We ran HSE06 at r2SCAN's lattice on the fluorine-zinc pair (F_{i}–Zn_{Si}) in Si (C1-symmetric defect with net charge +1) and found that its bond length F-Si (at the defect, 64-site cell, one k-point) is 1.638 Å. We ran r2SCAN+rVV10 on an F atom (bonded to Si of the surface) of reacted ClF3 (split into ClF (with no bond to the surface), CH3F (with CH3 from the slab, with no bond to the surface) and F (on Si)) on SiO2 (amorphous, Si-CH3 coverage 4.1 nm⁻²) (at a coverage of 0.69/nm²) (remark: one small patch, and a learned potential made the glass; other products may be lower) and found that its bond length F-Si (to the surface) is 1.58 Å and its height above the adsorbate-free surface's top heavy atom is 0.1 Å.